formula & system & functional & remark & infrared intensity (per cell, summed over both in-plane directions) [km/mol] \\
\hline
(2×1)-reconstructed Si(100) surface with each dimer atom capped by a single H & band of the Ru-C stretch of CH bonded to two C and Ru (mixed with the motion of the slab's own bonds; Ru-Si stretch of Si bonded to Ru and four Si; the lower in wavenumber of 2 such; one mode per cell) at the reacting site after the step Si-H* + RuCp2 → Si-Ru(C5H5)* + CpH, computational cell 1.2 nm² in area & DFT (PBEsol) & not checked against measurements; the product may have lower forms; less sure, as it couples to atoms that were held; rough, from few k-points & 7.1 \\